{"formula": "zincblende gallium arsenide", "case": "F on the As site, q = 0, F displaced into an interstitial–vacancy-like geometry, n_def = 1 × 10²⁰ cm⁻³", "xc": "HSE06 (partly with r2SCAN force constants) + T-matrix and Boltzmann transport", "remark": "the same calculation in r2SCAN missed its lab check", "mean inverse phonon lifetime at 0.5 THz from the defect mass difference alone [ns⁻¹]": 0.0065, "mean inverse phonon lifetime at 1 THz from the defect mass difference alone [ns⁻¹]": 0.11, "mean inverse phonon lifetime at 1.5 THz from the defect mass difference alone [ns⁻¹]": 0.64, "mean inverse phonon lifetime at 2 THz from the defect mass difference alone [ns⁻¹]": 3.3, "mean inverse phonon lifetime at 3 THz from the defect mass difference alone [ns⁻¹]": 18, "mean inverse phonon lifetime at 4 THz from the defect mass difference alone [ns⁻¹]": 5.8}
{"formula": "monoclinic gallium oxide", "case": "P on the O site, P off-center from the threefold O site adjoining two tetrahedrally coordinated Ga, charge state +1, at 1×10²⁰ defects cm⁻³, excluding scattering by free carriers", "xc": "PBEsol (partly with r2SCAN force constants) + T-matrix and Boltzmann transport", "remark": "the same calculation in r2SCAN missed its lab check on dopants that give free carriers; the longest shear waves are probably too slow", "mean inverse phonon lifetime at 1 THz from the defect mass difference alone [ns⁻¹]": 0.0040}
{"formula": "zincblende gallium antimonide", "sg": "F4̄3m", "case": "In on the Ga site, charge state 0, 1×10²⁰ defects per cm³", "xc": "HSE06 (partly with r2SCAN force constants) + T-matrix and Boltzmann transport", "remark": "the same calculation in r2SCAN missed its lab check", "mean inverse phonon lifetime at 0.5 THz from the defect mass difference alone [ns⁻¹]": 0.0073, "mean inverse phonon lifetime at 1 THz from the defect mass difference alone [ns⁻¹]": 0.19, "mean inverse phonon lifetime at 1.5 THz from the defect mass difference alone [ns⁻¹]": 4.3, "mean inverse phonon lifetime at 2 THz from the defect mass difference alone [ns⁻¹]": 8.3, "mean inverse phonon lifetime at 3 THz from the defect mass difference alone [ns⁻¹]": 1.1}
{"formula": "wurtzite AlN", "sg": "P63mc", "case": "Mn on Al's site, charge -1, 5 unpaired electrons, no free-carrier scattering, 1e20 defects/cm³", "xc": "r2SCAN + T-matrix and Boltzmann transport", "remark": "this method missed its lab check on dopants that give free carriers; leaves out scattering by the defect's spin or reorientation", "mean inverse phonon lifetime at 2 THz from the defect mass difference alone [ns⁻¹]": 0.13, "mean inverse phonon lifetime at 3 THz from the defect mass difference alone [ns⁻¹]": 0.81, "mean inverse phonon lifetime at 4 THz from the defect mass difference alone [ns⁻¹]": 3.4, "mean inverse phonon lifetime at 6 THz from the defect mass difference alone [ns⁻¹]": 49, "mean inverse phonon lifetime at 8 THz from the defect mass difference alone [ns⁻¹]": 52, "mean inverse phonon lifetime at 12 THz from the defect mass difference alone [ns⁻¹]": 40}
{"formula": "diamond (carbon)", "case": "Rh at a substitutional site, N_defect = 1e20 cm^-3, charge state +1, free-carrier scattering omitted", "xc": "HSE06 (partly with r2SCAN force constants) + T-matrix and Boltzmann transport", "remark": "the same calculation in r2SCAN missed its lab check on dopants that give free carriers; from a small supercell, whose images affect the defect strongly", "mean inverse phonon lifetime at 4 THz from the defect mass difference alone [ns⁻¹]": 3.8, "mean inverse phonon lifetime at 6 THz from the defect mass difference alone [ns⁻¹]": 48, "mean inverse phonon lifetime at 8 THz from the defect mass difference alone [ns⁻¹]": 730, "mean inverse phonon lifetime at 12 THz from the defect mass difference alone [ns⁻¹]": 130, "mean inverse phonon lifetime at 16 THz from the defect mass difference alone [ns⁻¹]": 65, "mean inverse phonon lifetime at 24 THz from the defect mass difference alone [ns⁻¹]": 75}
{"formula": "monoclinic hafnium oxide", "case": "Si on the Hf site, neutral, Si relaxed off-center, defect concentration 1 × 10²⁰ cm⁻³", "xc": "r2SCAN + T-matrix and Boltzmann transport", "remark": "this method missed its lab check; the host's anharmonic force constants fit less well than usual", "mean inverse phonon lifetime at 1.5 THz from the defect mass difference alone [ns⁻¹]": 0.72, "mean inverse phonon lifetime at 2 THz from the defect mass difference alone [ns⁻¹]": 2.2, "mean inverse phonon lifetime at 3 THz from the defect mass difference alone [ns⁻¹]": 13, "mean inverse phonon lifetime at 4 THz from the defect mass difference alone [ns⁻¹]": 37, "mean inverse phonon lifetime at 6 THz from the defect mass difference alone [ns⁻¹]": 51, "mean inverse phonon lifetime at 8 THz from the defect mass difference alone [ns⁻¹]": 19}
{"formula": "boron nitride", "sg": "F4̄3m", "case": "Al on the B site, charge state 0, 1×10²⁰ defects per cm³", "xc": "HSE06 (partly with r2SCAN force constants) + T-matrix and Boltzmann transport", "remark": "the same calculation in r2SCAN missed its lab check", "mean inverse phonon lifetime at 3 THz from the defect mass difference alone [ns⁻¹]": 0.037, "mean inverse phonon lifetime at 4 THz from the defect mass difference alone [ns⁻¹]": 0.13, "mean inverse phonon lifetime at 6 THz from the defect mass difference alone [ns⁻¹]": 0.80, "mean inverse phonon lifetime at 8 THz from the defect mass difference alone [ns⁻¹]": 3.5, "mean inverse phonon lifetime at 12 THz from the defect mass difference alone [ns⁻¹]": 51, "mean inverse phonon lifetime at 16 THz from the defect mass difference alone [ns⁻¹]": 80}
{"formula": "zincblende gallium phosphide", "sg": "F4̄3m", "case": "Si on the Ga site, N_defect = 1e20 cm^-3, charge state +1, free-carrier scattering omitted", "xc": "HSE06 (partly with r2SCAN force constants) + T-matrix and Boltzmann transport", "remark": "the same calculation in r2SCAN missed its lab check on dopants that give free carriers", "mean inverse phonon lifetime at 0.5 THz from the defect mass difference alone [ns⁻¹]": 0.0031, "mean inverse phonon lifetime at 1 THz from the defect mass difference alone [ns⁻¹]": 0.052, "mean inverse phonon lifetime at 1.5 THz from the defect mass difference alone [ns⁻¹]": 0.29, "mean inverse phonon lifetime at 2 THz from the defect mass difference alone [ns⁻¹]": 1.1, "mean inverse phonon lifetime at 3 THz from the defect mass difference alone [ns⁻¹]": 11}
{"formula": "zincblende aluminum arsenide", "sg": "F4̄3m", "case": "Cu on the Al site, N_defect = 1e20 cm^-3, charge state -2, free-carrier scattering omitted", "xc": "PBEsol (partly with r2SCAN force constants) + T-matrix and Boltzmann transport", "remark": "the same calculation in r2SCAN missed its lab check on dopants that give free carriers", "mean inverse phonon lifetime at 0.5 THz from the defect mass difference alone [ns⁻¹]": 0.0049, "mean inverse phonon lifetime at 1 THz from the defect mass difference alone [ns⁻¹]": 0.098, "mean inverse phonon lifetime at 1.5 THz from the defect mass difference alone [ns⁻¹]": 0.81, "mean inverse phonon lifetime at 2 THz from the defect mass difference alone [ns⁻¹]": 7.0, "mean inverse phonon lifetime at 3 THz from the defect mass difference alone [ns⁻¹]": 13, "mean inverse phonon lifetime at 4 THz from the defect mass difference alone [ns⁻¹]": 9.6}
{"formula": "diamond-cubic germanium", "case": "Mo at a substitutional site, defect conc. 1E20/cm³, zero charge, 2 unpaired e⁻", "xc": "HSE06 (partly with r2SCAN force constants) + T-matrix and Boltzmann transport", "remark": "the same calculation in r2SCAN missed its lab check; leaves out scattering by the defect's spin or reorientation; from a small supercell, whose images affect the defect strongly", "mean inverse phonon lifetime at 0.5 THz from the defect mass difference alone [ns⁻¹]": 0.0011, "mean inverse phonon lifetime at 1 THz from the defect mass difference alone [ns⁻¹]": 0.021, "mean inverse phonon lifetime at 1.5 THz from the defect mass difference alone [ns⁻¹]": 0.16, "mean inverse phonon lifetime at 2 THz from the defect mass difference alone [ns⁻¹]": 1.5, "mean inverse phonon lifetime at 3 THz from the defect mass difference alone [ns⁻¹]": 2.8, "mean inverse phonon lifetime at 4 THz from the defect mass difference alone [ns⁻¹]": 1.3}
{"formula": "indium gallium zinc oxide", "sg": "R3m", "case": "Na on the Ga site, ordered model, q = -2, n_def = 1×10²⁰ cm⁻³, without phonon-carrier scattering", "xc": "HSE06 (partly with r2SCAN force constants) + T-matrix and Boltzmann transport", "remark": "the same calculation in r2SCAN missed its lab check on dopants that give free carriers; the real, disordered material conducts heat much less well", "mean inverse phonon lifetime at 0.5 THz from the defect mass difference alone [ns⁻¹]": 0.0024, "mean inverse phonon lifetime at 1 THz from the defect mass difference alone [ns⁻¹]": 0.035, "mean inverse phonon lifetime at 1.5 THz from the defect mass difference alone [ns⁻¹]": 0.18, "mean inverse phonon lifetime at 2 THz from the defect mass difference alone [ns⁻¹]": 0.50, "mean inverse phonon lifetime at 3 THz from the defect mass difference alone [ns⁻¹]": 0.74, "mean inverse phonon lifetime at 4 THz from the defect mass difference alone [ns⁻¹]": 3.1}
{"formula": "zincblende indium phosphide", "case": "Y on the In site, charge state 0, 1×10²⁰ defects per cm³", "xc": "HSE06 (partly with r2SCAN force constants) + T-matrix and Boltzmann transport", "remark": "the same calculation in r2SCAN missed its lab check", "mean inverse phonon lifetime at 0.5 THz from the defect mass difference alone [ns⁻¹]": 0.0023, "mean inverse phonon lifetime at 1 THz from the defect mass difference alone [ns⁻¹]": 0.049, "mean inverse phonon lifetime at 1.5 THz from the defect mass difference alone [ns⁻¹]": 0.43, "mean inverse phonon lifetime at 2 THz from the defect mass difference alone [ns⁻¹]": 3.4, "mean inverse phonon lifetime at 3 THz from the defect mass difference alone [ns⁻¹]": 13}
{"formula": "cubic boron arsenide", "case": "W on the B site, 1×10²⁰ cm⁻³ defects in the -1 charge state, W displaced on relaxation into an interstitial–vacancy-like pair, without phonon–carrier scattering", "xc": "r2SCAN + T-matrix and Boltzmann transport", "remark": "this method missed its lab check on dopants that give free carriers; rough, as its electronic state depends on the k-points", "mean inverse phonon lifetime at 1.5 THz from the defect mass difference alone [ns⁻¹]": 1.8, "mean inverse phonon lifetime at 2 THz from the defect mass difference alone [ns⁻¹]": 9.3, "mean inverse phonon lifetime at 3 THz from the defect mass difference alone [ns⁻¹]": 240, "mean inverse phonon lifetime at 4 THz from the defect mass difference alone [ns⁻¹]": 93, "mean inverse phonon lifetime at 6 THz from the defect mass difference alone [ns⁻¹]": 41, "mean inverse phonon lifetime at 8 THz from the defect mass difference alone [ns⁻¹]": 65}
{"formula": "zincblende GeSi", "case": "Au on the Ge site, ordered model, q = -1, n_def = 1×10²⁰ cm⁻³, without phonon-carrier scattering", "xc": "HSE06 (partly with r2SCAN force constants) + T-matrix and Boltzmann transport", "remark": "the same calculation in r2SCAN missed its lab check on dopants that give free carriers; rough, as its electronic state depends on the k-points; the real, disordered material conducts heat much less well; the force constants are rough", "mean inverse phonon lifetime at 0.5 THz from the defect mass difference alone [ns⁻¹]": 0.029, "mean inverse phonon lifetime at 1 THz from the defect mass difference alone [ns⁻¹]": 0.63, "mean inverse phonon lifetime at 1.5 THz from the defect mass difference alone [ns⁻¹]": 6.0, "mean inverse phonon lifetime at 2 THz from the defect mass difference alone [ns⁻¹]": 79, "mean inverse phonon lifetime at 3 THz from the defect mass difference alone [ns⁻¹]": 56, "mean inverse phonon lifetime at 4 THz from the defect mass difference alone [ns⁻¹]": 38}
{"formula": "4H-silicon carbide", "case": "Fe on the Si site, 4H host, 1 × 10^20 cm^-3 spin-1/2 defects of charge +1 on hexagonal silicon sites, scattering by free electrons and holes omitted", "xc": "HSE06 (partly with r2SCAN force constants) + T-matrix and Boltzmann transport", "remark": "the same calculation in r2SCAN missed its lab check on dopants that give free carriers; leaves out scattering by the defect's spin or reorientation; from a small supercell, whose images affect the defect strongly", "mean inverse phonon lifetime at 2 THz from the defect mass difference alone [ns⁻¹]": 0.076, "mean inverse phonon lifetime at 3 THz from the defect mass difference alone [ns⁻¹]": 0.44, "mean inverse phonon lifetime at 4 THz from the defect mass difference alone [ns⁻¹]": 1.8, "mean inverse phonon lifetime at 6 THz from the defect mass difference alone [ns⁻¹]": 22, "mean inverse phonon lifetime at 8 THz from the defect mass difference alone [ns⁻¹]": 99, "mean inverse phonon lifetime at 12 THz from the defect mass difference alone [ns⁻¹]": 46}
{"formula": "rutile SnO2", "sg": "P42/mnm", "case": "V on Sn's site, charge +1, no free-carrier scattering, 1e20 defects/cm³", "xc": "HSE06 (partly with r2SCAN force constants) + T-matrix and Boltzmann transport", "remark": "the same calculation in r2SCAN missed its lab check on dopants that give free carriers; the change in the bonds probably reaches beyond the atoms calculated; rough, as an atom is too loosely held to be harmonic", "mean inverse phonon lifetime at 1.5 THz from the defect mass difference alone [ns⁻¹]": 0.24, "mean inverse phonon lifetime at 2 THz from the defect mass difference alone [ns⁻¹]": 0.80, "mean inverse phonon lifetime at 3 THz from the defect mass difference alone [ns⁻¹]": 4.9, "mean inverse phonon lifetime at 4 THz from the defect mass difference alone [ns⁻¹]": 22, "mean inverse phonon lifetime at 6 THz from the defect mass difference alone [ns⁻¹]": 46, "mean inverse phonon lifetime at 8 THz from the defect mass difference alone [ns⁻¹]": 32}